Simulation summary

Crystal & Space group & Method & Shear modulus [GPa] & Young's modulus [GPa] & experimental value \\
\hline
Li$_{16}$Fe$_8$CrB$_7$O$_{32}$ & P1 & r²SCAN+U & 47 & 124 & - \\
Ra$_2$WO$_5$ & Pnma & r²SCAN+rVV10 & 48 & 123 & - \\
La3Pd7Ge4 & C2/m & r2SCAN & 40 & 107 & - \\
Ti$_6$C$_2$O & P4$_2$/mnm & r2SCAN & 121 & 301 & - \\
Na$_2$ReO$_3$ & C2/m & r2SCAN & 55 & 138 & - \\
Hf$_3$SiC$_2$ & P6$_3$/mmc & r2SCAN & 136 & 329 & - \\
Cu6ZnAl6 & Immm & r2SCAN & 35 & 95 & - \\
Ti3Mn & Fm-3m & r2SCAN & 52 & 130 & - \\
tetragonal YOF & - & r²SCAN+rVV10 & 59 & 156 & - \\
CoTe7Se8O32 & P1 & r2SCAN & 25 & 60 & - \\
corundum-type In$_2$O$_3$ & - & r2SCAN & 68 & 182 & In2O3 (phase not stated): Young's modulus 160.03 GPa (film, 298 K, crystallised by plasma bombardment at -800 V bias, on glass, 30 nm indentation depth, nanoindentation) \\
Lu2Ni21B6 & Fm-3m & r2SCAN & 88 & 234 & - \\
Bi$_2$GeTe$_4$ & R3m & r²SCAN+D4 & 19 & 48 & - \\
antiperovskite Sc$_3$InN & - & PBEsol & 89 & 212 & - \\
MoAl$_{31}$Bi$_{16}$P$_{16}$ & C2 & r²SCAN+rVV10 & 34 & 88 & - \\
NbNi$_2$B$_2$ & I4/mmm & r2SCAN & 177 & 440 & - \\